Simulation summary

| Crystal | Space group | Case | Functional | Remark | Result |
|---|---|---|---|---|---|
| TaSn | P213, no. 198 | - | r²SCAN | - | lattice parameter a 5.419 Å; calculated density 12.51 g/cc; mean nearest-neighbour (NN) spacing 2.751 Å; min. internuclear distance 2.751 Å |
| LiTl4F5 | I4/m, no. 87 | - | PBEsol | - | lattice parameter a 9.513 Å; c-axis length 3.912 Å |
| DyCu4In | F-43m | Lu substituting for Dy, 1 in 4 | PBEsol | - | lattice parameter a 7.114 Å; mean dopant–neighbour distance over the 16 closest atoms 2.967 Å; lattice volume change on a per-atom basis -0.608 % |
| PdAuCuSn4 | P2/m | - | r²SCAN | doubtful: the k-mesh, or the interpolation on it, may be too coarse | lattice parameter a 7.637 Å; b 4.357 Å |
| Nb5Al | C2/m, no. 12 | Ga_Al, 1 out of 4 | r²SCAN | - | lattice parameter a 4.487 Å; b 13.67 Å; c-axis length 3.444 Å; mean dopant–neighbour distance over the 14 closest atoms 3.016 Å; lattice volume change on a per-atom basis -0.223 % |
| ZrTiSnS6 | P3m1, no. 156 | Ta_Ti, 1 out of 4 | r²SCAN+D3(BJ) | - | lattice parameter a 3.588 Å; c-axis length 17.52 Å; mean dopant–neighbour distance over the 6 closest atoms 2.478 Å; lattice volume change on a per-atom basis 0.131 % |
| Ti3Ga | Pm-3n, no. 223 | Al_Ga, 1 out of 8 | r²SCAN | - | lattice parameter a 5.062 Å; mean dopant–neighbour distance over the 12 closest atoms 2.838 Å; lattice volume change on a per-atom basis 0.385 % |
| Ba6IrPtAu2 | R3, no. 146 | Hg_Au (site 2 of 2), doped with 7.14% mercury | r²SCAN | - | lattice parameter a 8.009 Å; c-axis length 22.03 Å; mean dopant–neighbour distance over the 6 closest atoms 3.450 Å; lattice volume change on a per-atom basis 0.326 % |
| chalcopyrite CuGaS2 | I-42d | Sb substituting for S, 1 in 16 | r²SCAN | - | lattice parameter a 5.348 Å; c-axis length 10.67 Å; mean dopant–neighbour distance over the 4 closest atoms 2.518 Å; lattice volume change on a per-atom basis 2.628 % |
| FeSi2 | Cmce | Bi substituting for Si (site 1 of 2), 1 in 16 | r²SCAN | - | lattice parameter a 10.09 Å; b 7.795 Å; c-axis length 7.901 Å; mean dopant–neighbour distance over the 9 closest atoms 2.615 Å; lattice volume change on a per-atom basis 5.910 % |
| Ta3NbW8 | P3m1, no. 156 | - | r²SCAN | - | lattice parameter a 4.536 Å; c-axis length 11.08 Å |
| Pt5Se9Te | P1, no. 1 | Fe_Pt (site 5 of 5), 1 out of 10 | r²SCAN+rVV10 | - | lattice parameter a 3.749 Å; b 6.408 Å; c-axis length 13.99 Å; mean dopant–neighbour distance over the 6 closest atoms 2.482 Å; lattice volume change on a per-atom basis -1.404 % |